Computed values

## monoclinic Sn2GeSe3 [C2/c]
vdW-DF-cx results
remark: doubtful: it includes the strain energy of another functional's geometry
energy relative to the Immm order: 1.966 meV/atom

## Ca2CdO3 [C2/m]
HSE06 results
energy relative to the Immm order: 1.654 meV/atom

## monoclinic Na2GaI3 [C2/m], chemically ordered, C2/m
LDA results
remark: doubtful: it includes the strain energy of another functional's geometry
energy relative to the Immm order: 2.649 meV/atom

## orthorhombic Ba3SrAu2O [Cmmm]
optB88-vdW results
remark: doubtful: it includes the strain energy of another functional's geometry
energy relative to the Immm order: 71.03 meV/atom